| compound | symmetry | system | method | ionization potential [eV] |
|---|---|---|---|---|
| Ag2WSe4 | I-42m | sheet, 1 layer | HSE06 | 5.59 |
| Zr3Ti2S10 | C2/m | freestanding sheet, 2-layer-thick film | rVV10 | 6.33 |
| (010)-oriented Pb5SnS6 surface | C2/m | slab thickness = 18.7 Å | r2SCAN | 4.02 |
| (001)-oriented FeNb2O6 surface | C2/m | slab thickness = 11.9 Å | HISS | 6.07 |